a self-supporting (101)-cut sheet of tetragonal anatase (I41/amd) TiO₂ made up of 2 layers of cations (bare) was studied in r2SCAN+rVV10 (remark: this method missed its lab check), where its relative change in interlayer spacing from the bulk value for cation layers 1 and 2 (layer 1 at the surface, mean of the two faces) equals -0.7 %. The etch reaction MgF2(s) + HBr(g) → MgFBr(g) + HF(g) of bulk crystalline MgF₂ (P42/mnm) was studied in RPBE//r2SCAN+rVV10 (remark: only r2SCAN+rVV10 has a lab check's verdict), where its net reaction energy per atom removed equals 2.77 eV. Within ωB97M-V/SMD//B3LYP-D4, the second transition state in the aqueous cleavage of the Si-N bond of Si(NHSiH3)2F-NHSiH3 (a cluster model of silicon nitride) by HF2⁻ with NH4⁺ (3 further explicit waters, etchant at 1 mol/L, its parts already together, associative path; at this point: 2 H transfers) is found to have a Wiberg bond index of the Si–N bond to the leaving group of 0.62, an intrinsic atomic orbital partial charge on the central silicon atom of 1.82 e and an IAO atomic charge on the departing N atom of -1.11 e. Within binary-encounter-Bethe (BEB) theory on Hartree-Fock orbitals with an ωB97M-V threshold, gaseous TaCl4(NHMe) (name: tetrachloro(methylamido)tantalum) (remark: not checked against measurements; Hartree-Fock's electronic state may differ from DFT's) is found to have a total ionisation cross section σ_ion for 12 eV electrons of 0.232 Å², a total ionisation cross section σ_ion for 15 eV electrons of 1.95 Å², a total ionisation cross section σ_ion for 20 eV electrons of 6.81 Å², a total ionisation cross section σ_ion for 30 eV electrons of 13.5 Å², a total ionisation cross section σ_ion for 50 eV electrons of 19.1 Å² and a total ionisation cross section σ_ion for 70 eV electrons of 20.3 Å².